MgHfO$_3$ (space group R-3) (temperature: 300) was studied in r2SCAN, where its κ$_{ph}$ ∥ c (300 K, BTE, r2SCAN) equals 9.52 W/m-K.
NiGeTeO6 (space group P42nm) was studied in r2SCAN+U, where its largest site-resolved magnetic moment equals 1.70 μB, its μ_0M_s equals 0.00 T and its FM stabilisation energy against the most favourable competing order equals -7 meV per magnetic atom.